Calculated properties

At the r²SCAN level, orthorhombic NdRu2B2 (space group Fddd, No. 70) shows an ε_2^inter(0.5 eV) of 46, an ε_2^inter(0.75 eV) of 29, an ε_2^inter(1 eV) of 22, an ε_2^inter(1.25 eV) of 21, an ε_2^inter(1.5 eV) of 22 and an ε_2^inter(2 eV) of 24.
According to r²SCAN, rhombohedral Rh2PtCu (space group R3m, No. 160) has an ε_2^inter(3 eV) of 13 and an ε_2^inter(5 eV) of 4.5.